{"formula": "In2Ga2Se3Te", "sg": "Pm", "case": "neutral Ga vacancy (site 4 of 4), 32-atom cell", "xc": "HSE06+D3(BJ)", "calculated widest gap near the Fermi level [eV]": 0.786, "calculated gap between filled and empty levels [eV]": 0.000}
{"formula": "Pb₇SSe₂Te₄", "sg": "P1, no. 1", "case": "neutral S on the Pb site (site 1 of 7), 28-atom host supercell", "xc": "HSE12s", "calculated widest gap near the Fermi level [eV]": 0.803, "calculated gap between filled and empty levels [eV]": 0.803}